DFT results

## Hf6C [P-31m]
DFT (PBEsol) results
lowest optical phonon at the zone centre (negative if imaginary): 84.79 cm⁻¹

## CH7N7O4 [Pc], at 1 GPa
r2SCAN+D3(BJ) results
remark: doubtful
mean electron effective mass: 5.31 m_e

## C6H4ClNO [P21], -1% biaxial strain in the (100) plane
r2SCAN+D4 results
volume: 11.5 Å³/atom

## Ru3Co [Imm2]
DFT (r2SCAN) results
density of states within about 0.2 eV of the Fermi level: 0.943 states/eV per atom
mean Fermi velocity: 4.219 10⁵ m/s
spin polarisation near the Fermi level: -1.74 %
shear modulus (Hill average): 161.6 GPa
Young's modulus (Hill average): 409.9 GPa
largest spin moment on one atom: 1.464 μB